First-principles data

GaAs(110) with one OH on each surface Ga atom and one H on each surface As atom, Ti atom (in Cl3Ti; bonded to 3 Cl, and to O of the surface) of the adsorbed product of the step O-H* + TiCl4 → O-TiCl3* + HCl, adsorbate coverage of 0.74 per nm²
functional: r2SCAN+rVV10
remark: the surface is metastable, as it has a lower form; the product may have lower forms
bonded Ti–Cl distance: 2.22 angstrom
r(Ti_ads–O_surf): 1.70 angstrom
perpendicular height above the outermost heavy atom of the adsorbate-free substrate: 1.6 angstrom

bare (110)-oriented tantalum surface, Ti atom (in Cl2Ti; bonded to 2 Cl, and to 3 Ta of the surface) of the adsorbed product of the step TiCl3* → TiCl2* + Cl* (earlier: TiCl4 dissociates at its bond to Cl), adsorbate coverage of 0.81 per nm²
functional: r2SCAN+rVV10
remark: may be in another magnetic state; the product may have lower forms
bonded Ti–Cl distance: 2.41 angstrom
minimum adsorbate–substrate bond length d(Ti–Ta): 2.40 angstrom
longest adsorbate–surface Ti–Ta bond: 3.03 angstrom
perpendicular height above the outermost heavy atom of the adsorbate-free substrate: 2.0 angstrom